Calculated properties

Q: What does rev-vdW-DF2 give for MoPt2Se5Te [Cm]?
A: The volume is 22.9 Å3/atom.